First-principles data

We ran optB88-vdW on 3C-SiC(110) in F-43m (4.6-Å-thick slab passivated with hydrogen) and found that its calculated energy band gap is 2.9 eV. As measured, bulk SiC (3C, F-43m) has a band gap of 2.2 eV (bulk).